Computed values

When an M-phase (P21/c) Hf0.5Zr0.5O2 (001) film with 6 layers of metal ions and vacuum on both sides (Hf and Zr in alternate planes, in-plane lattice relaxed, with areas as cut, bare) is calculated with r²SCAN+rVV10 (remark: this method missed its lab check; the film left that phase as it relaxed, and what it became depends on the search), the relative change in interlayer spacing from the bulk value for cation layers 1 and 2 (layer 1 at the surface, mean of the two faces) is -6.6 %, the relative change in interlayer spacing from the bulk value for cation layers 2 and 3 (layer 1 at the surface, mean of the two faces) is 9.8 % and the relative change in interlayer spacing from the bulk value for cation layers 3 and 4 (layer 1 at the surface, mean of the two faces) is -7.2 %.

We ran r²SCAN+rVV10 on a freestanding (100)-oriented tetragonal ZrO2 (P42/nmc) thin film with a thickness of 8 cation layers (indexed on a 3.6 × 3.6 × 5.2 Å cell, at +1.5% biaxial strain, bare) (remark: this method missed its lab check; it may have no barrier to the lower form; only metastable) and found that its relative change in interlayer spacing from the bulk value for cation layers 1 and 2 (layer 1 at the surface, mean of the two faces) is -17.9 %, its relative change in interlayer spacing from the bulk value for cation layers 2 and 3 (layer 1 at the surface, mean of the two faces) is 11.6 %, its relative change in interlayer spacing from the bulk value for cation layers 3 and 4 (layer 1 at the surface, mean of the two faces) is -5.9 % and its relative change in interlayer spacing from the bulk value for cation layers 4 and 5 (layer 1 at the surface, mean of the two faces) is 6.5 %.

We ran r²SCAN+rVV10 on a freestanding HfO2 membrane with (011) faces and 8 cation layers, derived from the polar oIII polymorph (Pca2_1) (polar axis c, with 3 × (O replaced by 2 F) on each face per 37 Å² cell) (remark: not checked against measurements) and found that its interlayer relaxation between cation layers 1 and 2 relative to the bulk (numbered from the positive polar surface) is 0.9 %, its interlayer relaxation between cation layers 2 and 3 relative to the bulk (numbered from the positive polar surface) is 6.6 %, its interlayer relaxation between cation layers 3 and 4 relative to the bulk (numbered from the positive polar surface) is -3.8 %, its interlayer relaxation between cation layers 4 and 5 relative to the bulk (numbered from the positive polar surface) is 7.7 %, its interlayer relaxation between cation layers 5 and 6 relative to the bulk (numbered from the positive polar surface) is -6.8 % and its interlayer relaxation between cation layers 6 and 7 relative to the bulk (numbered from the positive polar surface) is 12.0 %.

We ran r²SCAN+rVV10 on a freestanding (11-20)-oriented film of wurtzite GaN (P63mc, 7 cation layers thick) (bare) (remark: this method missed its lab check) and found that its relative change in interlayer spacing from the bulk value for cation layers 1 and 2 (layer 1 at the surface, mean of the two faces) is -16.1 %, its relative change in interlayer spacing from the bulk value for cation layers 2 and 3 (layer 1 at the surface, mean of the two faces) is 3.9 % and its relative change in interlayer spacing from the bulk value for cation layers 3 and 4 (layer 1 at the surface, mean of the two faces) is -0.9 %.

We ran r²SCAN+rVV10 on a free-standing (100) film of 2 cation layers cut from body-centred tetragonal (P42/mnm) ZnO (indexed on a 5.5 × 5.5 × 3.3 Å cell, bare) (remark: this method missed its lab check) and found that its relative change in interlayer spacing from the bulk value for cation layers 1 and 2 (layer 1 at the surface, mean of the two faces) is -10.9 %.